Computed values

GaInCu2S4 (I-42m), Hg(Cu) center, 1 of 8 replaced; HSE06 (remark: doubtful: it includes the strain energy of another functional's geometry); substitution energy 2.15 eV
Al4Ir5Ta (P4/mmm), neutral Ta(Al) center (site 1 of 2), 40-atom simulation cell; r²SCAN; mean outward shift of the defect site's first shell of neighbours 0.044 Å; largest shift of a host atom 0.089 Å
zinc selenide (ZnSe) (P42/mnm), (001) surface plane, thickness t = 12.0 Å; HSEsol; ionization energy 6.36 eV; vs lab value: ZnSe (F-43m): ionisation energy 6.76 eV
Ta3Pd2 (I4/mmm); r²SCAN; density of states within about 0.4 eV of the Fermi level 0.687 states/eV per atom
GeSi3 (P-4m2), P(Ge) center (site 1 of 2), 1 of 12 replaced; GFN1-xTB (tight binding); calculated gap between filled and empty levels 0.000 eV
W5Ta4 (P-3m1), (10-10) surface plane, thickness t = 7.8 Å; HSE06; calculated band gap 0.00 eV
Ti2CuO5 (C2/c), neutral v(Cu) center, 32 atoms per supercell, pure elements as reference; vdW-DF-cx (remark: doubtful: it includes the strain energy of another functional's geometry); formation energy 1.90 eV
AgPt2 (P-3m1), (0001) surface plane, thickness t = 14.0 Å; r²SCAN (remark: doubtful); work function 5.86 eV